DFT results

At the HSE06 level, the H_i defect in wurtzite gallium(III) nitride (space group P63mc, no. 186) (q = +1) (remark: rough, as an atom is too loosely held to be harmonic) shows a bond-stretching force constant k between H and its nearest N neighbor of 42.8 eV/Å², a bond-stretching force constant k between H and its nearest Ga neighbor of 1.9 eV/Å² and a k_stretch(H–Ga) for the 2nd–4th closest Ga atoms to H of 1.3 eV/Å².